Computed values

formula  symmetry  theory  computed bandgap [eV]
cubic La<sub>3</sub>SbTe<sub>3</sub>  P2<sub>1</sub>3  HSE06  1.1